DFT results

compound	symmetry	case	method	remark	result
the reaction Ni(acac)2* → Ni(acac)* + acac* on Al/Ni-terminated NiAl(110) precovered with 3.0 C2H5 per nm²	-	1.64 nm² cell, acac: acetylacetonate	RPBE//rev-vdW-DF2	the path may rise further; only an estimate, as no saddle converged; the reactant is unbound in this method, so this means little	intrinsic activation energy of the surface step, from the adsorbed reactant 0.90 eV
quartz-type GeO2	-	N substituting for O complexed with Y substituting for Ge, charge +1, spin 1/2, about C1 symmetry, nucleus: Ge with 3 O at 1.73 to 1.79 Å and 1 N at 1.89 Å, part of the defect, 1.89 Å from the atom with the most spin	HSE06	a lower, rearranged state exists; the isotropic part lacks core polarization	⁷³Ge principal hyperfine coupling constant of smallest magnitude 18.1 MHz; intermediate-magnitude principal value of the ⁷³Ge hyperfine tensor 18.8 MHz; ⁷³Ge principal hyperfine coupling constant (largest in magnitude) 20.1 MHz
the reactant complex of the gas-phase ligand exchange WH2Br3 + SiH4 → WH3Br2 + SiH3Br	-	doublet	ωB97X-D3(BJ)	-	length of the W–Br bond that is cleaved in the reaction 2.44 Å; Mayer bond order of the reaction's scissile W–Br bond 1.03; length of the Si–H bond that is cleaved in the reaction 1.54 Å; Mayer bond order of the reaction's scissile Si–H bond 0.62; d(W–H) for the bond formed by the reaction 1.90 Å; bond order (Mayer) of the W–H bond formed on going from reactants to products 0.30
Cu	Fm-3m, #225	interstitial C paired with Ni substituting for Cu, 108-site supercell, 4.03 Å apart, sharing 1 host neighbour, C beside 6 Cu	r2SCAN	-	nearest C–Cu separation 1.90 Å
bare MgO(100)	-	etch step *MgCl + HCl(g) → *MgCl-Cl + H (on 1 O) (HCl splitting its H-Cl bond; once the site has reacted with 1 HCl), 1.41 nm² cell	r2SCAN+rVV10	other bonds change too	zero-point energy correction to the reaction energy relative to the separated reactants 0.12 eV
monoclinic HfO2	-	Ba substituting for Hf complexed with a Li interstitial, charge 0, spin 1/2, about C1 symmetry, nucleus: Hf with 7 O at 1.96 to 2.30 Å, 2.3 Å from the atom with the most spin	r2SCAN on HSE06 geometries	this charge is never the stable one; the isotropic part lacks core polarization	¹⁷⁷Hf Fermi contact hyperfine interaction -15.3 MHz; axial part (A∥ − A_iso)/2 of the ¹⁷⁷Hf hyperfine tensor -0.65 MHz
substitutional Pd at a lattice site 4.6 Å below the stepped Ir(211) surface	-	-	rev-vdW-DF2	-	Pd height above the topmost atoms of the clean surface -4.59 Å; Pd displacement from the ideal lattice site 0.01 Å; nearest-neighbor Pd–Ir distance 2.73 Å; partial charge on Pd from Bader analysis 0.02 e; maximum host-atom displacement 0.03 Å
zinc-blende ZnS(110) with one H2S per top-layer Zn, one third dissociated to SH + H	-	reacted NH3 (turned into NH4 (with H from the slab, with no bond to the surface)), coverage 0.82 per nm²	r2SCAN on r2SCAN+rVV10 geometries	the surface is metastable, as it has a lower form; other products may be lower	adsorption-induced vacuum level shift ΔE_vac (relative to the surface without adsorbate) -0.94 eV
atomic ruthenium adsorbed as a layer on Al/Ru-terminated RuAl(110)	-	1.01 nm² cell	optB88-vdW//rev-vdW-DF2	not checked against measurements; lies above a mixture of thinner and denser layers in rev-vdW-DF2	E_form per adsorbate (mean, 3.9 nm⁻², μ_Ru = bulk Ru) 1.05 eV; E_form per adsorbate (mean, 9.9 nm⁻², μ_Ru = bulk Ru) 0.71 eV; E_form per adsorbate (mean, 11.8 nm⁻², μ_Ru = bulk Ru) 0.63 eV; E_form per adsorbate (mean, 13.8 nm⁻², μ_Ru = bulk Ru) 0.56 eV
the reaction Si3H8* → SiH3SiHSiH3* + H* on Si-terminated tetragonal MoSi2(112) precovered with 14.5 F per nm²	-	1.24 nm² cell	harmonic transition-state theory on optB88-vdW//rev-vdW-DF2	the same calculation in rev-vdW-DF2 missed its lab check on clean surfaces' barriers; the layer has a lower arrangement that the search missed; the surface itself rearranges; counts from the reactant's rearranged layer; may include a further rebuilding of the surface	log10 of the reactive uptake coefficient at 300 °C, excluding site blocking by the layer -9.7
amorphous InGaZnO4 surface carrying 6.9 × 10¹⁴ OH/cm²	-	band of the torsion of OH bonded to Ga (one mode per cell) at the reacting site after the step O-HfCl3* + H2O → O-HfCl2(OH)* + HCl (earlier: HfCl4 binds at O-H and loses Cl as HCl), 1.2 nm² cell	r2SCAN+rVV10	not checked against measurements; one small patch, and a learned potential made the glass; other bonds also changed, which the equation doesn't show; the product may have lower forms	IR intensity per cell with the field normal to the surface 19 km/mol
α-Al2O3	R-3c	Cl on O's site next to Ga on Al's site, charge 0, spin 1/2, about C1 symmetry, nucleus: O with 3 Al at 1.81 to 1.93 Å, 2.42 Å from the atom with the most spin	HSE06	this charge is never the stable one	oxygen-17 hyperfine interaction tensor eigenvalue closest to zero -29.0 MHz; intermediate-magnitude principal value of the ¹⁷O hyperfine tensor -29.0 MHz; ¹⁷O principal hyperfine coupling constant (largest in magnitude) -43.4 MHz; core-polarization contribution to the ¹⁷O isotropic hyperfine coupling constant 3.28 MHz
SiICH3* → CH3* + SiI* on the Si-terminated HfSi(210) surface (b < c < a)	-	-	rev-vdW-DF2	this method missed its lab check	intrinsic activation energy of the surface step, from the adsorbed reactant 1.34 eV
CH2 on CH3-covered, Si-terminated TaSi2(10-12) (CH3 coverage 7.9 nm⁻²)	-	1.53 nm² cell	RPBE//rev-vdW-DF2	the same calculation in rev-vdW-DF2 missed its lab check on clean surfaces; the surface itself rearranges; an adsorbed state may be short-lived; the layer has a lower arrangement that the search missed	E_form using CH4 gas and H2 gas as references 1.34 eV; change in adsorption energy relative to the clean surface (positive = weaker binding) 0.30 eV
aqueous reaction Si(NH2)2(OH)-N(SiH3)2 + F⁻ + NH4⁺ (Si–N cleavage, silicon nitride cluster model)	-	3 further explicit waters, etchant at 1 mol/L, its parts already together, associative path	ωB97M-V/SMD//B3LYP-D4	this method missed its lab check	ΔE(IM3, adduct) relative to separated reactants -112.7 kJ/mol; electronic energy of TS4 relative to separated reactants, 2 H transfers -23.3 kJ/mol; relative electronic energy of intermediate 4 (adduct, separated reactants = 0) -41.5 kJ/mol; ΔEel(TS5, Si–N cleavage) vs. separated reactants -36.7 kJ/mol; electronic energy of the post-reaction complex with respect to the separated reactants -104.4 kJ/mol
amorphous Ga-Zn-O with Ga:Zn = 1:2	-	Zn atom (bonded to 4 O; to 5 O without the defect; 2.27 Å from the defect) at an O vacancy holding one H (charge +1; as H on metal; the missing O was bonded to 1 Ga and 3 Zn; nearest metals Zn at 1.7 Å, Zn at 2.3 Å, Zn at 2.5 Å, Zn at 2.6 Å and Ga at 3.3 Å)	r2SCAN	such values missed their lab check; a learned potential made the glass; includes a lasting rearrangement of the glass	nuclear quadrupole coupling constant C_Q of ⁶⁷Zn 16.7 MHz; asymmetry parameter η of the electric field gradient tensor 0.43
amorphous In-Zn-O with In:Zn = 1:5	-	Zn atom (with a share of the trapped electrons; neighbours O at 1.93 and 1.96 Å; nearest metal Zn at 2.51 Å; 1.59 Å from the defect) at an O vacancy with one H 2.7 Å away (charge -1; as H on metal; the missing O was bonded to 4 Zn; the metals nearest to the vacant site are Zn at 1.6 Å, Zn at 1.7 Å, Zn at 1.7 Å, Zn at 2.8 Å and Zn at 3.1 Å)	r2SCAN	such values missed their lab check; a learned potential made the glass; metals trap two of the electrons, and in HSE06 such forms are almost never as stable as charge +1	nuclear quadrupole coupling constant C_Q of ⁶⁷Zn 44.4 MHz; asymmetry parameter η of the electric field gradient tensor 0.14
the reactant complex of the gas-phase insertion MoO2Cl2 + GeH2 → MoO2(GeH2Cl)Cl	-	singlet	ωB97X-D3(BJ)	-	entropy relative to the separated reactants at 298 K and 1 bar -156.3 J/(mol K); molybdenum–hydrogen interatomic distance for the additional bond joining the reactants 1.89 Å; order of the additional molybdenum-hydrogen bond between the two reacting species from Mayer analysis 0.50; oxygen–germanium interatomic distance for the additional bond joining the reactants 1.94 Å; order of the additional oxygen-germanium bond between the two reacting species from Mayer analysis 0.61; net Hirshfeld charge on the first reactant moiety -0.12 e
Mo(110), with half a layer of O in threefold hollows (2×1), then modified (added F: 7.2 per nm²)	-	recoil ejection of F from the surface, kick along the outward normal to the F atom, which has 3 F-Mo bonds to the surface and lies 0.02 Å below the highest atom, 1.12 nm² cell at 0 K	r2SCAN	this method missed its lab check on differences between elements' cohesive energies	neutral F removal energy at frozen geometry 4.87 eV
bare (-111) surface of monoclinic ZrO2	-	surface Zr atom (bonded to 6 O, and to Si of the adsorbate; 1.1 Å below the adsorbate-free surface's top heavy atom) beside the adsorbed product of the step SiCl3* → SiCl2* + Cl* (earlier: Si2Cl6 dissociates at its bond to SiCl3; SiCl3 = trichlorosilyl), coverage 0.75 per nm²	r2SCAN on r2SCAN+rVV10 geometries	the product may have lower forms	net Bader charge of the zirconium atom in the ground state 2.57 e; QTAIM charge of Zr in the presence of the core hole, including the hole's charge 2.53 e
bond-cleaving attack of F⁻ in water on the Ge–N bond of GeF3-NH2 (a model cluster for an oxidized Ge nitride surface)	-	3 further explicit waters, etchant at 1 mol/L, associative path	PBE0-D3(BJ)/SMD//B3LYP-D4	this method missed its lab check	complexation free energy at 25 °C (reactant complex minus separated reactants) 25.8 kJ/mol; Gibbs energy change from the separated reactants to the first intermediate (adduct) at 25 °C -11.4 kJ/mol; ΔG‡ of TS2 (2 H transfers) measured from the separated reactants at 25 °C 1.8 kJ/mol; G_rel of intermediate 2 (adduct, 25 °C, reference: reactants at infinite separation) -34.1 kJ/mol; Gibbs free energy of TS3 (2 H transfers) relative to the separated reactants at 25 °C -29.9 kJ/mol; G(INT3, adduct) − G(separated reactants) at 25 °C -46.1 kJ/mol
pre-reaction complex of the gas-phase ligand exchange TaH3Cl2 + SiH4 → TaH4Cl + SiH3Cl	-	singlet	ωB97X-D3(BJ)	-	length of the Ta–Cl bond that is cleaved in the reaction 2.28 Å; Mayer bond order of the reaction's scissile Ta–Cl bond 1.18; length of the Si–H bond that is cleaved in the reaction 1.51 Å; Mayer bond order of the reaction's scissile Si–H bond 0.73; d(Ta–H) for the bond formed by the reaction 2.14 Å; bond order (Mayer) of the Ta–H bond formed on going from reactants to products 0.17
amorphous oxide with a metal composition of In:Ga:Zn = 1:3:2	-	Ga atom (bonded to 5 O; 3.68 Å from the defect) at an O vacancy with one H 3.9 Å away (charge -1; as H on metal; the missing O was bonded to 1 Ga and 3 Zn; the metals nearest to the vacant site are Ga at 1.6 Å, Zn at 1.6 Å, Ga at 2.0 Å, Ga at 3.2 Å and Ga at 3.3 Å)	r2SCAN	not checked against measurements; a learned potential made the glass; it may ionize in a larger cell; metals trap two of the electrons, and in HSE06 such forms are almost never as stable as charge +1; without the cell's charged background, about 0.2 eV higher per unit of positive charge; with the core hole its sign may differ	Ga 1s binding energy shift in the initial-state approximation, relative to the Ga mean in the pristine film -0.24 eV; Ga 1s binding energy shift in the initial-state approximation, relative to the same atom without the defect -0.16 eV
Ge(100)-(2×1), with one OH and one H on each dimer, and every OH on the same side of the row	-	etch step (*Ge)2(*GeH)Ge(OH) + HF(g) + HF(g) → (*Ge)2GeF(OH) + *GeH2 + HF(g) (HF breaking the Ge-Ge dimer bond, with a second HF as the proton's relay), at the Ge that starts bonded to O at 1.80, Ge at 2.44, Ge at 2.45 and Ge at 2.51 Å, whose 2.51 Å bond breaks, 1.28 nm² cell	r2SCAN+rVV10	-	newly formed Ge–F bond distance in the product state 1.77 Å; newly formed Ge–H bond distance in the product state 1.53 Å
gas-phase proton-transfer reaction SnCl3F + HF → SnCl2F2 + HCl	-	-	transition-state theory with Eckart tunneling on PW6B95-D3(BJ)//ωB97X-D3(BJ)	the same calculation in ωB97M-V missed its lab check on rates	log10(k∞/cm³ molecule⁻¹ s⁻¹) at 100 °C -21.4; log10(k∞/cm³ molecule⁻¹ s⁻¹) at 200 °C -19.6; log10(k∞/cm³ molecule⁻¹ s⁻¹) at 300 °C -18.5; log10(k∞/cm³ molecule⁻¹ s⁻¹) at 400 °C -17.6
clean (100) surface of TiN	-	C atom (in C5H5; bonded to H and 2 C, and to Ti of the surface; one of 2 alike) of reacted NiCp2 (split into C5H5Ni (on N) and C5H5 (on Ti)), coverage 0.86 per nm²	r2SCAN+rVV10	other products may be lower	bonded C–H distance 1.08 Å; shortest C–C bond length 1.41 Å; largest bonded C–C distance 1.43 Å; adsorbate–surface C–Ti bond length 2.59 Å; height along the surface normal, measured from the adsorbate-free slab's topmost heavy atom 2.5 Å
amorphous In-Zn-O with In:Zn = 2:1	-	Zn atom (bonded to 5 O; to 4 O without the defect; 2.69 Å from the defect) at interstitial H (charge -1; as a hydroxyl; nearest metals Zn at 2.4 Å, Zn at 2.7 Å, Zn at 2.7 Å, In at 2.8 Å and In at 2.9 Å)	HSE06 on r2SCAN geometries	such values missed their lab check; a learned potential made the glass; it may ionize in a larger cell; metals trap two of the electrons, and in HSE06 such forms are almost never as stable as charge +1; includes a lasting rearrangement of the glass	nuclear quadrupole coupling constant C_Q of ⁶⁷Zn 9.0 MHz
amorphous Ga-Zn-O with Ga:Zn = 1:5	-	Zn atom (bonded to 4 O; 3.92 Å from the defect) at interstitial H (charge -1; as H on metal; nearest metals Zn at 1.6 Å, Zn at 1.7 Å, Zn at 3.1 Å, Zn at 3.5 Å and Ga at 3.5 Å)	r2SCAN	not checked against measurements; a learned potential made the glass; usually not the lowest form at this charge; includes a lasting rearrangement of the glass; without the cell's charged background, about 0.2 eV higher per unit of positive charge; with the core hole its sign may differ	Zn 1s binding energy shift in the initial-state approximation, relative to the Zn mean in the pristine film 0.12 eV; Zn 1s binding energy shift in the initial-state approximation, relative to the same atom without the defect 0.24 eV
GaN(0001) partially Cl-terminated, 3 Cl to every 4 top-layer Ga	-	recoil ejection of N from the surface, kick along the outward normal to the N atom, which has 4 N-Ga bonds to the surface and lies 2.76 Å below the highest atom, 1.05 nm² cell at 0 K, one trajectory after a recoil of 12.44 eV	r2SCAN molecular dynamics	-	force on N at 4.2 fs (positive back toward the surface) 3.96 eV/Å; force on N at 8.77 fs (positive back toward the surface) 4.36 eV/Å; force on N at 13.06 fs (positive back toward the surface) 4.39 eV/Å; force on N at 19.04 fs (positive back toward the surface) 4.20 eV/Å; force on N at 26.53 fs (positive back toward the surface) 3.40 eV/Å; force on N at 36.09 fs (positive back toward the surface) 2.01 eV/Å
the reaction ScBr3* + H* → ScBr2* + HBr* on Sc/Si-terminated ScSi(010) (axes c < a < b)	-	-	harmonic transition-state theory on optB88-vdW//rev-vdW-DF2	the same calculation in rev-vdW-DF2 missed its lab check on barriers; the path's real top is probably higher; probably too high; only an estimate, as no saddle converged	base-10 logarithm of the per-site forward rate constant in s⁻¹ at 200 °C and unit coverages -20.2; base-10 logarithm of the per-site forward rate constant in s⁻¹ at 300 °C and unit coverages -14.1; base-10 logarithm of the per-site forward rate constant in s⁻¹ at 400 °C and unit coverages -9.8
Ru(0001) (clean surface)	-	C atom (bonded to 3 H and C; one of 6 alike) of intact adsorbed SiH2(NHtBu)2, coverage 0.63 per nm²	r2SCAN ΔSCF on r2SCAN+rVV10 geometries	its lab check passed, but had no case like this; at best metastable, as a reacted form is lower	C 1s binding energy (referenced to the Fermi level, calibrated to one measured line) 284.74 eV
bound reactant pair Ir(acac)(CO)/PH3 ahead of the gas-phase oxidative addition to IrH(acac)(PH2)(CO)	-	singlet; acac: acetylacetonate	PBE0-D3(BJ)//ωB97X-D3(BJ)	not checked against measurements	H − H(separated reactants) at 298 K -255.7 kJ/mol